Calculated properties

With r2SCAN, we obtain for Cs₆Cu₂Si₂Te₇Se (Pm) a D_calc of 4.30 g/cc, an E_compound − E_competing phases of 43 meV/atom and an E_coh of 3.03 eV atom⁻¹.
Calculations on La3Ni3Si7 (Amm2) with r2SCAN yield a bulk modulus B0 of 115 GPa.